Calculated properties

crystal  space group  case  theory  remark  isotropic component of the ⁹¹Zr hyperfine tensor [MHz]
monoclinic ZrO2  P21/c  F on O's site next to Mg on Zr's site, charge 0, spin 1/2, on the O site with 3 Zr at a mean 2.09 Å, about C1 symmetry, nucleus: Zr with 7 O at 2.05 to 2.25 Å, 2.25 Å from the atom with the most spin  PBEsol on HSE06 geometries  this charge is never the stable one; the isotropic part is numerically unsure by about 3 MHz; the isotropic part lacks core polarization  8.59
HfZrO4  Pc, monoclinic  Al_{Hf}-F_{O} complex, polar orthorhombic phase, Hf and Zr in alternate (001) planes, charge -1, spin 1/2, on the O site with 2 Hf and 1 Zr at a mean 2.11 Å, about C1 symmetry, nucleus: Zr with 7 O at 2.04 to 2.30 Å, 3.55 Å from the atom with the most spin  r2SCAN on HSE06 geometries  hardly checked against measurements for such a metal; much of the isotropic part may be the PAW potential's error; the isotropic part is numerically unsure by about 3 MHz; the orbital term is left out, and may be large; the isotropic part lacks core polarization; in a test radical the isotropic part was over 25% off the all-electron value  -7.02